Formula  Space group  System  Functional  Result
rhombohedral Hf3Si3N8  R3  point defect C_N (next to 2 Si), 1 in every 16 substituted  PBEsol  total magnetization of the cell 1 μ_B; largest atomic spin magnetic moment 0.507 μ_B
NiPt  -  (100) film, about 9 Å thick ({111} on the underlying cubic axes), with Cu for the outermost Pt  LDA  DOS near E_F (about ±0.2 eV) 1.533 states/eV per atom; spin polarisation near the Fermi level -56.16 %; largest atomic spin magnetic moment 0.620 μ_B